DFT results

formula & space group & system & method & remark & result \\
\hline
CsHgTlCl6 & P312 & - & DFT (PBEsol) & - & incompressibility 15 GPa \\
(100) V5Mo2 surface & C2/m & t_film = 4.5 Å & DFT (LDA) & - & WF 3.99 eV \\
ordered InP0.75As0.25 & P3m1 & neutral P on the As site (P_{As}), 32-atom host supercell & hybrid DFT (HSE06) & - & computed max. energy gap near EF 1.154 eV; computed highest occupied to lowest unoccupied eigenvalue gap 1.154 eV \\
Ga4PAsSb2 & Amm2 & neutral P self-interstitial (P_{i}), 32-atom host supercell & optPBE-vdW & doubtful: the moment doesn't fit the electron count, so bands are partly filled on this k-mesh & M_tot per cell 0.683 μ_B; largest atomic spin magnetic moment 0.136 μ_B \\
(110) SrCu3Ge2 surface & C2/m & t_film = 7.8 Å & DFT (PBEsol) & - & WF 3.47 eV \\
Li2TlI2Cl & I-42m & - & hybrid DFT (HSE06) & - & electron effective mass m* 0.49 m0 \\
scheelite-type barium tungstate & - & Ru substituting for W (Ru_{W}), 1 in every 8 substituted & hybrid DFT (HSE06) & - & computed max. energy gap near EF 2.561 eV; computed highest occupied to lowest unoccupied eigenvalue gap 2.561 eV; M_tot per cell 2 μ_B; largest atomic spin magnetic moment 0.950 μ_B \\
Mg2Cu4Si2S2SbTe5 & P1 & dopant pair: middle & r2SCAN+D4+SOC & doubtful: it includes the strain energy of another functional's geometry & pair interaction energy (negative = attractive) -0.022 eV \\
(001) TaSn surface & P213 & t_film = 8.1 Å & hybrid DFT (HSE06) & - & density of states within about 0.2 eV of the Fermi energy 0.380 states/eV per atom \\
SrRuTeO6 & P312 & F substituting for O, 1 in 18 & DFT (PBEsol) & - & substitutional energy -0.69 eV \\
HfPtPd2 & - & thin (100)-oriented layer, ~10 Å slab cut parallel to the {110} planes of the tetragonal parent structure & DFT (r2SCAN) & - & WF 4.29 eV \\
RhAgP2O8 & C2/m & neutral missing P atom (v_{P}), 36-atom cell, μi = μi(pure element) & MACE-MPA-0 (machine-learned potential) & - & E_f 9.29 eV \\
FeTi2Si2 & C2/m & - & DFT (r2SCAN) & - & cell parameter a 9.317 Å; b-axis lattice constant 3.769 Å; unit cell dimension c 8.914 Å; crystal density 4.988 g/cc; mean nearest-neighbor separation 2.361 Å; conventional unit-cell parameter β 117.9 ° \\
Zr2PdAu & P4/mmm & neutral Au-on-Pd antisite, 32-atom cell & DFT (PBEsol) & - & density of states within about 0.4 eV of the Fermi energy 0.967 states/eV per atom \\
(101) Sc5Ru4Rh surface & P4/mmm & t_film = 9.3 Å & DFT (PBEsol) & - & computed band gap 0.00 eV \\
Ir4CuGa3 & I4/mmm & (100) surface, 4.2 Å film & DFT (r2SCAN) & - & γ_surf 1.99 J m-2 \\
(110) Y3Co2Ni surface & P4/mmm & t_film = 4.7 Å & DFT (PBEsol) & - & magnetic moment 0.15 μB per atom \\
(110) MgSc5Ir4 surface & P4/mmm & t_film = 4.4 Å & hybrid DFT (HSE06) & - & WF 3.62 eV \\
Sr2Bi3 & C2/m & Ge substituting for Bi (Ge_{Bi}) (9-fold site), 1 in every 15 substituted & hybrid DFT (HSE06) & doubtful: it includes the strain energy of another functional's geometry & substitutional energy 0.75 eV \\
Sr4InAu3N4 & I4mm & - & DFT (PBEsol) & - & density of states within about 0.4 eV of the Fermi energy 0.761 states/eV per atom \\
(11-20) AuIn4Sb surface & R-3m & t_film = 9.2 Å & DFT (PBEsol) & doubtful & density of states within about 0.2 eV of the Fermi energy 0.393 states/eV per atom \\
Ba4Pd2TeS & Imma & - & vdW-DF-cx & doubtful: it includes the strain energy of another functional's geometry & ΔE_mix vs. Imma Ba2PdS and Imma Ba2PdTe 43.33 meV per atom \\
RuCoNi6Si8 & Pm & Al substituting for Si (Al_{Si}) (site 7 of 8), 1 in every 16 substituted & PET-OMat-S (machine-learned potential) & - & substitutional energy 0.15 eV \\
La6IrSn2 & P-62m & - & PET-OMat-S (machine-learned potential) & - & formation energy per atom -0.63 eV per atom \\